Computed values

compound; symmetry; functional; result
orthorhombic Co₃VSe₂S₂; #35; r2SCAN shifted to the HSE06 gap; "static refractive index n(0) 3.14; high-frequency dielectric constant 9.89; refractive index at a wavelength of 589 nm 4.15; double refraction at long wavelengths 0.372; birefringence value (Δn) at λ = 589 nm 0.345; direct absorption edge (α = 1 μm⁻¹) 1.78 eV"
triclinic C₁₀H₁₁NOS; #2; r2SCAN+rVV10; calculated energy gap 3.99 eV